DFT results

- a Ga vacancy near the interface of SiO2 on the polar faces of GaN, 3.3 Å into the GaN from interface 1, the Ga face, (0001), of GaN against SiO2: r²SCAN (remark: one site in one model; a metastable level in HSE06; the defect moves or rebonds away from this site; a broken-symmetry spin state; the same calculation in HSE06 missed its lab check) E_t − E_v (+2/+1), GaN 0.16 eV
- a Ga dangling bond (backed by three N) near the interface of Si3N4 on GaN(1-100), 0.6 Å into the GaN from interface 1: r²SCAN (remark: one site in one model; one charge is only metastable; the same calculation in HSE06 failed its lab check on Si and SiC) E_t − E_v (+1/0), GaN 2.44 eV, E_t − E_v (0/-1), GaN 3.01 eV
- missing nitrogen atom near the interface of Al0.5Ga0.5N coherently grown on GaN(0001), Al0.5Ga0.5N side of interface 1, which is the Ga-polar (0001) face of GaN, 6.1 Å in, 2 Al + 2 Ga nearest neighbours: HISS (remark: one site in one model; one charge is only metastable; the same calculation in HSE06 missed its lab check) E_t − E_v (0/-1), GaN 4.10 eV
- interstitial oxygen close to the interface between Al2O3 and GaN(0001), 3.8 Å from interface 1 into the amorphous Al2O3, Ga-polar (0001) GaN/Al2O3, 2 Al + 1 O neighbours in charge state 0, 3 Al in charge state -2: TASK (remark: one site in one model; the same calculation in HSE06 missed its lab check) E_t − E_v (0/-2), GaN 0.44 eV
- near-interface V_O–H defect in the HfO2/GaN(0001) stack, HfO2/GaN interface #1 (Ga-polar, (0001)), 0.8 Å on the amorphous HfO2 side: HSE (remark: one site in one model; one charge is only metastable; the glass itself may hold the carrier; includes a wider rearrangement of the stack; this method missed its lab check) E_t − E_v (+1/-1), GaN 3.60 eV